formula & system & functional & remark & result \\
\hline
ferroelectric Pca2_1 Hf0.5Zr0.5O2(001) film sandwiched between Ir(110) electrodes under short-circuit conditions & 8 cation layers thick, ordered alloy, fcc Ir strained to match the film, abrupt interfaces, single domain, polarization relative to cubic fluorite & r²SCAN+rVV10 & this method missed its lab check; includes any change in the interface's bonding & Φn(P away from electrode) − Φn(P toward electrode) -0.09 eV; n-type Schottky barrier shift for P away from the electrode relative to P toward it, rescaled to a thick ferroelectric layer -0.08 eV; effective screening length of the electrodes -0.007 angstrom \\
a shorted capacitor of tetragonal (P4mm) BaTiO3 (001) between IrO2-ended SrIrO3(001) electrodes & 17 cation planes thick, ending in BaO, cubic perovskite SrIrO3 strained to fit the film, abrupt single-domain model & r²SCAN+rVV10 & this method missed its lab check; a band edge is near the Fermi level in r2SCAN+rVV10, so carriers may spill into the film; includes any change in the interface's bonding & Φn(P away from electrode) − Φn(P toward electrode) 0.79 eV; n-type Schottky barrier shift for P away from the electrode relative to P toward it, rescaled to a thick ferroelectric layer 1.57 eV; effective screening length of the electrodes 0.202 angstrom \\
wurtzite GaN(0001) film sandwiched between C-terminated TaC(111) electrodes under short-circuit conditions & t = 8 cation layers, B1 TaC strain-matched to the film, single-domain state & PBEsol on r²SCAN+rVV10 geometries & the same calculation in r2SCAN+rVV10 missed its lab check; an interface reacted; includes any change in the interface's bonding & Φn(P away from electrode) − Φn(P toward electrode) -0.79 eV \\
tetragonal (P4mm) KNbO3(001) sandwiched between short-circuited Ir(001) electrodes & 17 cation planes thick, ending in KO, fcc Ir strained to fit the film, abrupt single-domain model & LDA on r²SCAN+rVV10 geometries & the same calculation in r2SCAN+rVV10 missed its lab check; carriers spilled into the film in r2SCAN+rVV10, so barriers and fields reflect a pinned band edge, not the interface; includes any change in the interface's bonding & Φn(P away from electrode) − Φn(P toward electrode) 0.46 eV \\
tetragonal P4mm PbTiO3(001) slab between two TiN(001) contacts held at the same potential & 17 cation planes thick, ending in TiO2, rock-salt TiN strained to fit the film, abrupt single-domain model & LDA on r²SCAN+rVV10 geometries & the same calculation in r2SCAN+rVV10 missed its lab check; the electrode is strained by up to 8.1%; sensitive to the k-mesh; carriers spilled into the film in r2SCAN+rVV10, so barriers and fields reflect a pinned band edge, not the interface; includes any change in the interface's bonding & Φn(P away from electrode) − Φn(P toward electrode) 0.44 eV \\
a shorted capacitor of polar (Pca21) Hf0.5Zr0.5O2 (001) between Mo(110) electrodes & 8 cation planes thick, ordered alloy, at -2% biaxial strain, bcc Mo strained to fit the film, abrupt single-domain model, polarization counted from cubic fluorite & r²SCAN+rVV10 & this method missed its lab check; includes any change in the interface's bonding & Φn(P away from electrode) − Φn(P toward electrode) -0.08 eV; n-type Schottky barrier shift for P away from the electrode relative to P toward it, rescaled to a thick ferroelectric layer -0.08 eV; effective screening length of the electrodes -0.006 angstrom \\
ferroelectric Pca2_1 Hf0.5Zr0.5O2(001) film sandwiched between W(110) electrodes under short-circuit conditions & 8 cation planes thick, ordered alloy, bcc W strained to fit the film, abrupt single-domain model, polarization counted from cubic fluorite, with 1/2 F added for each outermost cation at its top interface, at the top electrode & r²SCAN+rVV10 & this method missed its lab check; includes any change in the interface's bonding & Φn(P away from electrode) − Φn(P toward electrode) -0.51 eV; n-type Schottky barrier shift for P away from the electrode relative to P toward it, rescaled to a thick ferroelectric layer -0.45 eV; effective screening length of the electrodes -0.037 angstrom \\
short-circuited Pt(111)/wurtzite Al0.67Sc0.33N(0001)/Pt(111) capacitor & 8 cation planes thick, ordered alloy with zigzag chains of the rarer cation, at +1% biaxial strain, fcc Pt strained to fit the film, abrupt single-domain model & PBEsol with a finer k-mesh on r²SCAN+rVV10 geometries & the same calculation in r2SCAN+rVV10 missed its lab check; includes any change in the interface's bonding & Φn(P away from electrode) − Φn(P toward electrode) -0.20 eV \\
tetragonal (P4mm) BaTiO3(001) sandwiched between short-circuited Pt(001) electrodes & 21 cation planes thick, ending in TiO2, fcc Pt strained to fit the film, abrupt single-domain model & RPBE on r²SCAN+rVV10 geometries & the same calculation in r2SCAN+rVV10 missed its lab check; carriers spilled into the film in r2SCAN+rVV10, so barriers and fields reflect a pinned band edge, not the interface; includes any change in the interface's bonding & Φn(P away from electrode) − Φn(P toward electrode) 0.53 eV \\
tetragonal P4mm BaTiO3(001) slab between two TiN(001) contacts held at the same potential & 16 cation planes thick, ending in TiO2 below and BaO above, rock-salt TiN strained to fit the film, abrupt single-domain model, at the bottom electrode & spin-polarized r²SCAN+rVV10 on geometries relaxed without spin & the same calculation in r2SCAN+rVV10 missed its lab check; the electrode is strained by up to 6.1%; carriers spilled into the film in r2SCAN+rVV10, so barriers and fields reflect a pinned band edge, not the interface; rough, as the potential in the film isn't linear; includes any change in the interface's bonding & Φn(P away from electrode) − Φn(P toward electrode) 0.05 eV \\
short-circuited V(110)/wurtzite AlN(0001)/V(110) capacitor & MFM stack with abrupt interfaces, single-domain FE of 8 cation layers, BCC vanadium strained to the FE lattice & RPBE on r²SCAN+rVV10 geometries & the same calculation in r2SCAN+rVV10 missed its lab check; includes any change in the interface's bonding & Φn(P away from electrode) − Φn(P toward electrode) -1.02 eV \\
(0001)-oriented WZ Al0.67Sc0.33N between two shorted SrRuO3(001) electrodes terminated by RuO2 planes & 8 cation planes thick, ordered alloy with zigzag chains of the rarer cation, cubic perovskite SrRuO3 strained to fit the film, single domain & RPBE on r²SCAN+rVV10 geometries & the same calculation in r2SCAN+rVV10 missed its lab check; the electrode is strained by up to 6.2%; an electrode reconstructed; an interface reacted; a band edge is near the Fermi level in r2SCAN+rVV10, so carriers may spill into the film; includes any change in the interface's bonding & Φn(P away from electrode) − Φn(P toward electrode) 1.25 eV \\